Simulation summary

## Pt2STeSe2 (No. 156)
LDA results
remark: doubtful: it includes the strain energy of another functional's geometry
enthalpy of mixing ΔH_mix from the P3m1 end members Pt2SSe3 and Pt2STe3: 25.97 meV atom⁻¹